Task: estimate the RPBE-D3//r2SCAN+rVV10 result for SiHMe3 adsorbed on Si0.5Ge0.5(100), with OH on each dimer's Si and H on its Ge, on alternate sides of the row (coverage 0.82 per nm², reacted: split into SiC3H10O (with OH from the surface, unbound) and H (on Si), 1 Si-H bond opened) (remark: not checked against measurements; one random arrangement of the alloy; other products may be lower).
Answer: reactive adsorption energy relative to the gas-phase molecule (negative = exothermic) -0.69 eV

Q: What does HSE06-D3//r2SCAN+rVV10 give for Ta(NtBu)(NEt2)3 adsorbed on Si(100)-(2×1), with one F on each dimer atom (coverage 0.42 per nm², reacted: TaC16H39N4F (with F from the surface, on Si)) (remark: not checked against measurements; other products may be lower)?
A: The reactive adsorption energy relative to the gas-phase molecule (negative = exothermic) is -1.35 eV.

Q: What does HSE06-D3//r2SCAN+rVV10 give for clean monoclinic HfO2(-111) substrate after WCl6 adsorption (coverage 0.76 per nm², reacted: split into WCl5 (on Hf and O) and Cl (on Hf), 1 W-Cl bond opened) (remark: not checked against measurements; other products may be lower)?
A: The reactive adsorption energy relative to the gas-phase molecule (negative = exothermic) is -3.89 eV.

Q: What does HSE06-D3//r2SCAN+rVV10 give for hexafluorobutadiene adsorbed on bare β-Si3N4(0001) (coverage 0.67 per nm², reacted: split into C2F3 (on N and Si), C2F2 (on N and Si) and F (on Si), 1 C-C and 1 C-F bonds opened) (remark: not checked against measurements; the surface is metastable, as it has a lower form; other products may be lower)?
A: The reactive adsorption energy relative to the gas-phase molecule (negative = exothermic) is -7.90 eV.

Task: estimate the ωB97M-V//r2SCAN+rVV10 result for F2 adsorbed on bare bixbyite In2O3(111) (coverage 0.56 per nm², reacted: split into 2 × F (on In), 1 F-F bond opened) (remark: not checked against measurements; other products may be lower).
Answer: reactive adsorption energy relative to the gas-phase molecule (negative = exothermic) -4.04 eV

Task: estimate the RPBE-D3//r2SCAN+rVV10 result for SiH3(NMe2) adsorbed on bare monoclinic ZrO2(001) (coverage 0.93 per nm², reacted: split into SiC2H8N (on O and Zr) and H (on Zr), 1 Si-H bond opened) (remark: not checked against measurements; the surface is metastable, as it has a lower form; other products may be lower).
Answer: reactive adsorption energy relative to the gas-phase molecule (negative = exothermic) -2.02 eV

Task: estimate the HSE06-D3//r2SCAN+rVV10 result for MoF6 on hydroxylated β-phase Ga2O3(010), 5.8 terminal and 5.8 bridging OH per nm² (coverage 0.73 per nm², reacted: split into MoOF5 (with O from the surface, on Ga) and F (on Ga), 1 Mo-F bond opened) (remark: not checked against measurements; other products may be lower).
Answer: reactive adsorption energy relative to the gas-phase molecule (negative = exothermic) -1.56 eV

Q: What does RPBE-D3//r2SCAN+rVV10 give for Hf(NMe2)4 adsorbed on fluorinated anatase TiO2(101), with 5.2 terminal F and 5.2 bridging F per nm² (coverage 0.86 per nm², reacted: its Hf on 2 F, rearranged, and in the adsorbate 1 N-N bond formed) (remark: not checked against measurements; electrons probably enter the slab's conduction band, so it's sensitive to the cell and method; other products may be lower)?
A: The reactive adsorption energy relative to the gas-phase molecule (negative = exothermic) is -2.20 eV.

Task: estimate the rev-vdW-DF2//r2SCAN+rVV10 result for ZnEt2 adsorbed on bare amorphous Al2O3 (coverage 0.90 per nm², reacted: split into ZnC2H5 (on O) and C2H5 (on Al), 1 Zn-C bond opened) (remark: not checked against measurements; one small patch, and a learned potential made the glass; other products may be lower).
Answer: reactive adsorption energy relative to the gas-phase molecule (negative = exothermic) -1.68 eV

Task: estimate the r2SCAN+rVV10 result for SiH2Cl2 adsorbed at the bare (100) facet of ZrN (coverage 0.73 per nm², reacted: split into SiH2Cl (on Zr) and Cl (on Zr), 1 Si-Cl bond opened) (remark: this method missed its lab check; other products may be lower).
Answer: reactive adsorption energy relative to the gas-phase molecule (negative = exothermic) -3.24 eV

Task: estimate the HSE06-D3//r2SCAN+rVV10 result for SiH2I2 adsorbed at the bare (10-10) facet of AlN (coverage 1.08 per nm², reacted: split into SiH2I (on Al and N) and I (on Al), 1 I-Si bond opened) (remark: not checked against measurements; other products may be lower).
Answer: reactive adsorption energy relative to the gas-phase molecule (negative = exothermic) -4.44 eV

Q: What does rev-vdW-DF2 give for SiMe3(NMe2) adsorbed on bare IrO2(110) (coverage 0.83 per nm², reacted: split into SiC4H12N (on Ir and O) and CH3 (on Ir), 1 Si-C bond opened) (remark: the same calculation in r2SCAN+rVV10 missed its lab check; the thin slab distorts; other products may be lower)?
A: The reactive adsorption energy relative to the gas-phase molecule (negative = exothermic) is -5.12 eV.